First-principles data

Compound	Symmetry	Method	Result
monoclinic Ag2SBr2	No. 12	HSE06	theoretical band-gap energy 0.00 eV
Co2VSe4	Cm	r²SCAN	theoretical band gap in the semiconducting spin channel 0.99 eV